Computed values

With HSE06 ΔSCF on r2SCAN+rVV10 geometries, we obtain for a C atom (in a molecule with no bond to the surface; bonded to 2 H, O and C) of intact adsorbed SiMe3(OEt) on α-cristobalite SiO2(101) surface with 4.9 single silanol groups per nm² (adsorbate coverage of 0.61 per nm²) (remark: its lab check passed, but had no case like this) a C 1s core ionization energy (relative to the vacuum level of the surface with no adsorbate, calibrated using one experimental peak) of 292.11 eV.